crystal	symmetry	system	method	remark	result
atom of chlorine replacing aluminum at the coincidence interface joining the (111) face of Al₃Sc to the (0001) face of ruthenium	-	A = 0.87 nm² per solute, coincidence lattice of 3:13 surface meshes, azimuthal rotation 16.1°, Ru strained by 2.7% and 2.7%	RPBE	the same calculation in r2SCAN missed its lab check; an idealized interface, with no sites tried inside the Ru; the two sides sheared, so it depends on the coverage; the conductor would break within itself first	change in ideal work of separation per segregant atom, Rice-Wang thermodynamic model, segregant on the Ru fracture surface (negative if embrittling) -1.81 eV
the reaction Ni(acac)2* → Ni(acac)* + acac* on Si-terminated NiSi2(111)	-	acac: acetylacetonate	optB88-vdW//rev-vdW-DF2	the same calculation in rev-vdW-DF2 missed its lab check; no saddle, and the path may rise further	barrier along the proposed path, relative to the adsorbed reactant 0.14 eV; highest energy on the proposed pathway, relative to the vapor-phase reactant -1.83 eV
gas-phase reaction TeCl(OMe) → TeCl + OMe	-	-	PBE0-D3(BJ)	not checked against measurements; spin-orbit coupling is treated only roughly	bond-breaking enthalpy at 298 K 203.5 kJ/mol; ΔS(298 K, 1 bar) for the reaction 143 J/(mol K)
Pca2_1 HfO₂ (001) slab in vacuum (6 cation layers)	-	polar direction c, O → 2 Cl exchanges at a density of 1 per 26 Å² per surface, face signs follow the as-cut polarization	r²SCAN+rVV10	not checked against measurements; the film left that phase as it relaxed, and what it became depends on the search	mean metal–ligand bond distance ⟨d⟩ in metal layer 1 numbered from the positive polar face 2.155 angstrom; mean metal–ligand bond distance ⟨d⟩ in metal layer 2 numbered from the positive polar face 2.108 angstrom; mean metal–ligand bond distance ⟨d⟩ in metal layer 3 numbered from the positive polar face 2.113 angstrom; mean metal–ligand bond distance ⟨d⟩ in metal layer 4 numbered from the positive polar face 2.110 angstrom; mean metal–ligand bond distance ⟨d⟩ in metal layer 5 numbered from the positive polar face 2.106 angstrom; mean metal–ligand bond distance ⟨d⟩ in metal layer 6 numbered from the positive polar face 2.159 angstrom
polar orthorhombic ZrO₂ (space group 29) with a cation-site Ce fraction of 6.25%	-	(111) film, biaxial strain ε = +2%, one quasi-random cation arrangement in a Zr₃₀Ce₂O₆₄ cell	r²SCAN+rVV10	-	cell volume per cation 35.18 Å3; avg. polar displacement of anions vs. ideal fluorite lattice sites 0.255 angstrom; mean in-plane stress (tensile positive) 6.3 GPa
clean monoclinic ZrO₂(1̄11) surface	-	Cl atom (in ClH2Si; bonded to Si, and to Zr of the surface) of reacted SiH2Cl2 (split into ClH2Si (on O and Zr) and Cl (on Zr)), areal coverage of 0.75 per square nanometer	r²SCAN on r²SCAN+rVV10 geometries	other products may be lower	ground-state Bader charge of Cl -0.76 e; Bader charge of Cl with the core hole (hole charge included) 0.01 e; adsorbate Bader electron gain in the core-hole state (overstates charge transfer) 0.16
[WO(OH)₄(H₂O)]- (solvent: water)	-	distorted octahedral, S = 1/2	B3LYP-D4/C-PCM with no outer waters	-	d(O–H) of the most positively charged hydrogen 0.970 angstrom; ZPE correction 206.3 kJ/mol; CN_W 6
aqueous equilibrium [Cu(OH)3(H2O)2]⁻ ⇌ [Cu(OH)4]²⁻ + H2O + H⁺	-	-	r²SCAN-D4/SMD//B3LYP-D4 with 12 explicit outer waters	the same calculation in ωB97M-V/SMD missed its lab check; the method's mean absolute error on like measurements is 2.6 log units	dissociation constant (pKa, 25 °C) 10.2
AlN(0001) with 3/4 ML NH₂ and 1/4 ML NH₃ on the top-layer Al atoms	-	reaction N-H* + MoO2Br2 → N-MoO2Br* + HBr, supercell area 1.00 nm², p_gas = 10 Pa	transition-state theory on r²SCAN+rVV10	this method missed its lab check on sticking probabilities; includes a surface proton's move; the polar slab has an unscreened field	Arrhenius activation energy of the reaction from the adsorbed state at 250 °C 0.45 eV; log10 of the frequency factor for reaction of the adsorbed molecule in s⁻¹ at 250 °C 13.7; log10 of the first-order rate constant for reaction of the adsorbed species, in s⁻¹, at 250 °C 9.4
near-interface oxygen vacancy in a-Al₂O₃/a-In₃GaZn₂O₈	-	d = 0.6 Å from interface 2 into a-In₃GaZn₂O₈, first shell 1 Al / 1 Ga / 1 In	DFT-HSE06	one site in one model; one charge is only metastable; the glass itself may hold the carrier; not converged with the cell's size; a lower structure may be missing; this method missed its lab check; includes rebonding	vertical charge transition level above the VBM of amorphous In₃GaZn₂O₈ (charge +1 → +2) 1.40 eV; E(q = +2, geometry of q = +1) − E(q = +2, relaxed geometry) 1.59 eV; configuration-coordinate difference ΔQ between the +2 and +1 charge states 18.0 amu^½ Å
silicon (100)-(2×1) with a single chlorine on each dimer atom	-	etch step (*Ge)SiCl3 + Cl(g) → *Ge• + SiCl4(g) (Cl• breaking the last Si-Ge back bond, from the Si side; once the site has reacted with 2 Cl2; Ge in place of three of the site's Si neighbours), cell area 1.18 nm²	r²SCAN+rVV10	this method missed its lab check on barriers; a lower path may exist; includes the strain of a crowded layer; other bonds change too; semilocal DFT tends to lower or remove radicals' barriers	backward barrier from the adsorbed product state 4.79 eV
molybdenum ditelluride	P2₁/m	r2SCAN-relaxed structure, b < a < c	LAK + Boltzmann transport with a constant mean free path	the same calculation in r2SCAN missed its lab check; without dispersion, so weakly bound layers or chains may lie too far apart; its Fermi surface is small, so slight doping could change this greatly; so anisotropic that a polycrystal's value can lie far from the mean	n_H(295 K) from the magnitude of the mean Hall coefficient 0.0889 ×10²² cm⁻³; Hall mobility at 295 K divided by the mean free path in nm 4.57 cm²/Vs
reaction Mo((CH3)3CN)2(N(CH3)2)2* → Mo((CH3)3CN)2(N(CH3)2)* + N(CH3)2* on Mo(110)	-	-	harmonic transition-state theory on rev-vdW-DF2	this method missed its lab check on barriers	log10 k_fwd (s⁻¹) at 200 °C 5.7; log10 k_fwd (s⁻¹) at 300 °C 7.1; log10 k_fwd (s⁻¹) at 400 °C 8.0; common logarithm of the rate constant of the back reaction in s⁻¹ per site, at 300 °C and unit coverages -3.4; log10 of the reactive sticking coefficient at 300 °C 0.0
CaGa₄	I4/mmm	structure optimized with r2SCAN	r²SCAN + Boltzmann transport with a constant mean free path	this method missed its lab check; so anisotropic that a polycrystal's value can lie far from the mean	n_H(295 K) from the magnitude of the mean Hall coefficient 1.14 ×10²² cm⁻³; Hall mobility at 295 K divided by the mean free path in nm 2.56 cm²/Vs
amorphous Ga2O3	-	Ga atom (neighbours O at 1.85, 1.85, 1.89 and 1.91 Å; nearest metal Ga at 2.99 Å; 4.38 Å from the defect) at an O vacancy (charge +1; the missing O was bonded to 3 Ga; nearest metals Ga at 1.8 Å, Ga at 1.9 Å, Ga at 2.6 Å, Ga at 3.1 Å and Ga at 3.5 Å)	DFT-r2SCAN	a learned potential made the glass; this form is never the stable one in HSE06	integrated s spin density within the atom's PAW sphere 0.004 electrons; p-orbital spin population in the atom's PAW sphere 0.004 electrons; local d spin magnetization in the PAW sphere 0.001 electrons
the reaction CH3O* → HCHO* + H* on Si-terminated ZrSi2(021) (axes c < a < b)	-	-	optB88-vdW//rev-vdW-DF2	not checked against measurements	reaction energy with each species adsorbed separately 0.40 eV
a-Si₂N₂O (NH₂: 1.7 nm⁻², OH: 3.4 nm⁻², NH: 3.4 nm⁻²)	-	reaction PH2(tBu) → C4H10P* + H* (by P-H scission, with the H going to the surface's N or O, opening one of the surface's Si-N bonds; PH2(tBu) = (tert-butyl)phosphine), supercell area of 1.18 nm²	r²SCAN+rVV10	this method missed its lab check on barriers; its edge-sharing tetrahedra may be unusually reactive; one patch of a glass that a learned potential made; the slab has a lower form	ΔE‡ (from the adsorbed state) 1.75 eV; transition-state energy relative to the separated reactants 1.21 eV
the aqueous cleavage of the In-O bond of In(OH)2(H2O)-OZn(OH)(H2O)2 (a cluster model of an oxide of In, Ga, Zn or Sn, such as IGZO or ITO) by oxalic acid	-	3 further explicit waters, etchant at 1 mol/L, a path on which the metal first binds the new group	r²SCAN-D4/SMD//B3LYP-D4	this method missed its lab check; the metal has fewer neighbors than in many solids, so may react far more easily than its film; the metal may hold too few waters; ωB97M-V's barriers on metals are below measured ones; forms with a further bridge, which can be much lower, were left out	maximum Gibbs energy rise from the reactants or any minimum to a later transition state at 25 °C 40.5 kJ/mol; log10 of the Eyring rate constant per bond (s⁻¹) at 25 °C and 1 M etchant 5.7
ruthenium	P6₃/mmc	Ti_Ru-C_i pair, 96-atom host supercell	PBEsol on rescaled r²SCAN geometries	not checked against measurements	E_b of the most stable configuration found (E_b > 0 for attraction) 0.488 eV
extra carbon atom in an interstitial position near the SiO₂/SiC(112̄0) boundary (4H polytype)	-	within the a-SiO₂ film, 2.2 Å away from interface no. 1, (1 O, 1 Si)-coordinated at net charge +2, (1 O, 2 Si)-coordinated at net charge -2	HISS	one site in one model; one charge is only metastable; includes a wider rearrangement of the stack; not converged with the cell's size; the same calculation in HSE06 missed its lab check	Fermi level above the 4H-SiC VBM at which charge states -1 and -2 have equal formation energy 4.94 eV
Cl-adsorbed cubic TaN(100) (θ = 1.3 Cl/nm², initially adsorbate-free surface)	-	cell area 0.77 nm²	RPBE//r²SCAN+rVV10	the starting surface has a lower form	work function Φ 3.94 eV; work function shift with respect to the unmodified surface 1.00 eV
wurtzite-type ZnO(101̄0), clean surface	-	reaction Zn* + 2 Hdmae(g) → Zn vacancy holding 2 H + Zn(dmae)2(g) (dmae = 2-dimethylaminoethoxide) at a top Zn atom (originally bonded to 3 O), cell area 1.34 nm²	rev-vdW-DF2//r²SCAN+rVV10	r2SCAN+rVV10 missed its lab check on which materials etch	overall reaction energy per removed atom -0.28 eV
N_C in the Ti₃AlC(001)–m-HfO₂(001)–Ti₃AlC(001) capacitor stack	-	2.1 angstrom beneath interface no. 1 within the electrode, bonding partners 6 Ti, 7.5×10¹³ per square centimetre	DFT-r2SCAN	one site in one model; only its sign was checked against measurements	change in electron barrier height, ΔΦ_B,n (positive = higher EWF) 0.02 eV
C in place of one Si atom 1.4 Å below the Si-terminated MnP-type RhSi(011) surface	-	axes b < a < c, C relaxes off the site	RPBE on rescaled rev-vdW-DF2 geometries	the same calculation in rev-vdW-DF2 missed its lab check on pure metals	E_sub (C from CH₄(g) − 2 H₂(g), Si to Si(s)) 4.91 eV; segregation energy relative to the equivalent site 4.2 Å below the surface (negative if this site is favored) -0.40 eV
the aqueous cleavage of the Si-C bond of Si(OH)3-CH2SiH3 (a cluster model of SiC or SiCO) by acid hydrolysis with H3O⁺	-	3 further explicit waters, etchant at 1 mol/L, an alternative to the lowest path found, direct path with no adduct	PBE0-D3(BJ)/SMD//B3LYP-D4	this method missed its lab check; probably too high, as the hydronium must stay beside the bond	maximum Gibbs energy rise from the reactants or any minimum to a later transition state at 25 °C 153.4 kJ/mol
quartz (silica)	P3₂21	complex formed by a fluorine-on-oxygen substitution and a silicon vacancy, charge 0, spin 1/2, about C1 symmetry, nucleus: Si with 4 O at 1.61 to 1.62 Å, 3.29 Å from the atom with the most spin	DFT-HSE06	-	∫(ρ↑ − ρ↓) dV over the atom's Voronoi cell 0.000 electrons
Cu(111) with an adatom	-	reaction CuI* + PMe3(g) → CuI(PMe3)* at the added Cu atom (originally bonded to 3 Cu), 1.37 nm² cell	rev-vdW-DF2//r²SCAN+rVV10	not checked against measurements	ligand uptake energy (negative = exothermic) -1.73 eV
(111) surface of iridium with 25% of its fcc hollows occupied by oxygen in a 2×2 superstructure	-	C atom (bonded to 3 H and C; one of 2 alike) of intact adsorbed AlMe2(OiPr), areal coverage of 0.98 per square nanometer	PBEsol ΔSCF on r²SCAN+rVV10 geometries	its lab check passed, but had no case like this; at best metastable, as a reacted form is lower	C 1s core-level binding energy relative to E_F (calibrated against one experimental peak) 283.84 eV
free-standing 1T-ZrSe₂ monolayer with an Zr interstitial inside the layer	-	-	r²SCAN+rVV10	depends on the cell's size; the same atoms are lower as another defect; not checked against measurements	binding energy of the free neutral atom to the sheet (positive if bound) 5.02 eV
CoSi2	Fm-3m	fluorite-type structure, in tension along [210], other stresses relaxed	DFT-PBEsol	the same calculation in r2SCAN missed its lab check; in r2SCAN an instability sets in before the peak	tensile σ_ideal (first true-stress peak) 32.6 GPa
clean W(110)	-	reaction Mo(C6H6)2 → C12H11Mo* + H* (by C-H scission) at a full inhibitor layer of acetylacetone (enol) (bound by Hacac → C5H7O2* + ½ H2; 2.7 per nm²), less one molecule per cell,, supercell area of 1.48 nm²	rev-vdW-DF2//r²SCAN+rVV10	not checked against measurements; a spectator ligand has slipped on or left its metal; other bonds change too	ΔE‡ (from the adsorbed state) 0.34 eV
adsorbed TiCl on the silicon-terminated (210) surface of TiSi (indexed with b < c < a)	-	-	rev-vdW-DF2	this method missed its lab check	formation energy (reference species: Ti(s), HCl(g), H₂(g)) -1.40 eV